HSE06 gives orthorhombic SrO2 [Pnma] a median energy of the optical transitions of 11.51 eV.
r2SCAN gives monoclinic Y4N2STeSe [Cm] a median energy of the optical transitions of 5.513 eV and an energy of mixing from Y4N2STe2 and Y4N2SSe2 in the C2/m structure of 7.722 meV/atom.
HSE06 predicts that PdPtSi2S6 [Cm] has a median energy of the optical transitions of 6.838 eV.
evGW@r2SCAN predicts that Zn4STe3 [Cm] has a median energy of the optical transitions of 6.101 eV.
r2SCAN+rVV10 gives orthorhombic CsH2I [Pmmn] a median energy of the optical transitions of 7.952 eV.
r2SCAN+rVV10 gives rhombohedral SnCaGeP2 [R3m] a median energy of the optical transitions of 2.709 eV and an energy of mixing from CaGe2P2 and CaSn2P2 in the R-3m structure of 4.443 meV/atom.
rev-vdW-DF2 predicts that TeO2 [Pmc21] has a median energy of the optical transitions of 5.707 eV.
r2SCAN predicts that CaAl2O4 [P21/m] has a median energy of the optical transitions of 12.94 eV.